DFT results

a lone Mo atom adsorbed on Al(111) with both in-plane lattice constants expanded by 1.5% was studied in r2SCAN+rVV10 (remark: not checked against measurements; functionals disagree on its spin), where its Ed (hopping, easiest direction) equals 0.113 eV.